1. Ti3SiO8 in Pnn2: r2SCAN+U volume 9.6 Å³/atom
2. Mg6ZnFe17O31N in P1: r2SCAN volume 10.6 Å³/atom
3. Li5N in C2/m: r2SCAN volume 16.2 Å³/atom
4. HfTiSiO6 in P21212: r2SCAN volume 10.1 Å³/atom
5. Ni2PtO4 in P222_1: r2SCAN+U volume 10.9 Å³/atom
6. Zr3PtB3 in Cmcm: r2SCAN volume 13.5 Å³/atom
7. ZrB3 in R-3m: r2SCAN volume 9.3 Å³/atom
8. BiSbS in C2/m: r2SCAN+rVV10 volume 28.2 Å³/atom
9. Co5SiB2 in I4/mcm: r2SCAN volume 9.2 Å³/atom
10. Ti2NbC3 in Pnma: r2SCAN volume 10.5 Å³/atom
11. ZnFe2GeN4 in P2221: r2SCAN volume 11.2 Å³/atom
12. CoGa2TiO6 in Pnnm: r2SCAN+U volume 10.4 Å³/atom